First-principles data

When the product complex for the gas-phase ligand-exchange reaction RuF5 + TiCl4 → RuClF4 + TiCl3F (quartet state) is calculated with ωB97X-D3(BJ), the Ti-F distance (bond that the reaction forms) is 1.73 Å and the Ti-F Mayer bond order (bond that the reaction forms) is 1.07.
When the activated complex in the gas-phase protolytic reaction between TiFI3 and HI that yields TiI4 and HF (on the singlet potential energy surface) is calculated with ωB97X-D3(BJ), the Ti-F distance (breaking bond) is 1.94 Å, the Ti-F Mayer bond order (breaking bond) is 0.58, the H-I distance (breaking bond) is 1.80 Å, the H-I Mayer bond order (breaking bond) is 0.60, the Ti-I distance (forming bond) is 2.91 Å and the Ti-I Mayer bond order (forming bond) is 0.59.
When the Ti-F pair (Ti on Cu's site and F on Cu's site) in cubic copper (Fm-3m) (108-atom host supercell) is calculated with r²SCAN, the Ti-F distance (in the most stable configuration found) is 1.90 Å.